Crystal, Symmetry, Case, Method, "m*_cond (n-type, n = 10²¹ cm⁻³, T = 600 K) [mₑ]", Maximum n-type power factor at 600 K (τ = 10 fs) [μW/(cm K²)], Maximum n-type power factor along the best axis at 600 K (τ = 10 fs) [μW/(cm K²)], Hole transport effective mass at 600 K and a carrier density of 10²¹ cm⁻³ [mₑ], "(S²σ)_max for hole doping (CRTA, τ = 10 fs, T = 600 K) [μW/(cm K²)]", Doping-optimized p-type power factor along the most favorable axis at 600 K for a 10 fs scattering time [μW/(cm K²)]
β-PtO2, Pnnm, "temperature: 600, doping: 21", r2SCAN with spin-orbit coupling, 2.03, 78.4, 82.4, 2.23, 64.5, 88.7